formula	symmetry	case	theory	remark	transverse acoustic velocity vT in polycrystalline form [km s⁻¹]	Debye temperature ΘD from the average sound velocity [K]
SnMgCSe	Amm2	-	MACE-MPA-0 (machine-learned potential)	-	2.478	300.1
ordered ScTe₀.₅Se₀.₅	P1	-	SevenNet-l3i5 (machine-learned potential)	-	2.446	285.5
MnPd	P4/mmm	-	GGA-PBEsol	-	2.861	394.3
GaInLi₂Se₄	I4̄2m	-	SOGGA	-	1.660	193.4
TlHF2	R-3m	-	HSE06 hybrid DFT	-	0.839	104.0
Al₂Fe₅Cr	I4/mmm	-	GGA-PBEsol	-	3.994	596.0
PbCsI₃	Cmcm	-	r2SCAN meta-GGA	-	1.127	104.0
HfZrIr2Co2In2	P-4m2	-	r2SCAN meta-GGA	-	2.447	320.6
Ni₉Rh₂Cr	P4/mmm	-	r2SCAN meta-GGA	-	3.245	478.7
NiPtMn₂N	P4/mmm	at 10 gigapascals	HSE06 hybrid DFT	-	3.247	475.0
Al₃In₂As₄Sb	Imm2	-	r2SCAN meta-GGA	-	2.763	307.9
Cu₂Co₃Ba	P6/mmm	-	HSE06 hybrid DFT	-	2.036	262.4
Bi₂ZnNi₉	P4/mmm	cell parameters taken from Ni₉ZnSb₂	GGA-PBEsol	-	2.708	395.9
MgGaAlSe3Te	P1	-	GGA-PBEsol	-	2.012	223.2
Ni₂CrCd₅O₈	P4/mmm	-	GGA-PBEsol	-	2.273	334.7
Mg₄BC	P3̄m1	P3̄m1 chemical order, 100% hetero-pairs	PET-OMat-S (machine-learned potential)	-	4.277	574.9
MgSrBaS₂I₂	Cmmm	-	PET-OMat-S (machine-learned potential)	-	1.860	195.9
MgCd₂SSe₂	P3̄m1	-	GGA-PBEsol	-	2.535	305.8
Cu₂Ni₃Pt	P3̄m1	-	GGA-PBEsol	-	2.670	394.3
FeVSrP₂	I4̄m2	-	r2SCAN meta-GGA	doubtful	2.749	345.1
W₅Nb₂Ta	Cmcm	-	PET-MAD-S 1.6 (machine-learned potential)	-	2.278	296.8
PuSi₃	P4/mmm	-	r2SCAN meta-GGA	-	3.149	407.4
Pt₉FeW₂	P4/mmm	-	r2SCAN meta-GGA	-	2.132	288.6
SnCaCs₂O₄	P1̄	chemically ordered, P1̄	SevenNet-l3i5 (machine-learned potential)	-	2.533	320.4